Computed values

In5Ge, (010)-oriented film, ~8 Å thick, outermost In replaced by Al | LDA | DOS within ~0.2 eV of E_F 0.494 states/eV per atom